Calculated properties

Crystal  Case  Method  Remark  Result
interstitial F in amorphous In-Ga-Zn-O with an In:Ga:Zn atomic ratio of 1:1:4  at a site where it rests at charge -1 as a fluoride ion, with F bonded to Zn at 2.10 Å, Zn at 2.19 Å, Zn at 2.24 Å, In at 2.49 Å, Fermi level at the conduction band minimum, against ½F2  r2SCAN  a learned potential made the glass; not checked against measurements; one site in one model; may include the glass's own relaxation; includes a lasting rearrangement of the glass  formation energy (charge -1) -3.50 eV
O vacancy near the interface of a-Al2O3 on ML MoS2  interface 1, 1.5 Å into a-Al2O3, site CN = 3 (Al), εF at VBM of ML-MoS2, μ set by the O2 molecule  HISS  one site in one model; a charge may be bound only by the small cell; not checked against measurements  formation energy (charge +1) 4.05 eV
interstitial H near the interface of ZrO2/SiO2 on Si(001)  0.7 Å into the amorphous SiO2 from interface 2, the first interface of SiO2 with ZrO2, bonded to 1 O at charge +1, bonded to 2 Zr at charge -1, Fermi level at the VBM of Si, against H2 molecules  HISS  one site in one model; not checked against measurements  formation energy (charge +1) -0.50 eV
OH on the (111) surface of iridium precovered with 7.8 CO species per nm²  slab area 1.03 × 10⁻¹⁴ cm² per cell  optB88-vdW//rev-vdW-DF2  the same calculation in rev-vdW-DF2 missed its lab check on clean surfaces  formation energy (against H2O(g) and H2(g)) 0.40 eV; change in adsorption energy from the clean surface (positive if weaker) 0.22 eV